- CsKAu2F8 [Imm2, No. 44]: DFT (PBEsol) volume 17.9 Å³ per atom
- V3Mo5 [P4/mmm, No. 123]: DFT (r2SCAN) volume 14.6 Å³ per atom
- Hf2SnS2Se4 [P3m1, No. 156], -3% isotropic strain within the (0001) plane: optB86b-vdW volume 23.3 Å³ per atom
- HfTaNbSi6 [P2, No. 3]: WC volume 14.9 Å³ per atom